{"formula": "MgCuSTe", "sg": "Cc", "xc": "HSE06", "remark": "doubtful: it includes the strain energy of another functional's geometry", "enthalpy of mixing ΔH_mix from the I-42d end members Cu2STe and Mg2STe [meV per atom]": 41.12}
{"formula": "MgCu3S2Te2", "sg": "C2", "xc": "PBEsol", "remark": "doubtful: the cell and its end members may not have kept one structure", "enthalpy of mixing ΔH_mix from the I-42d end members Cu2STe and Mg2STe [meV per atom]": 42.78}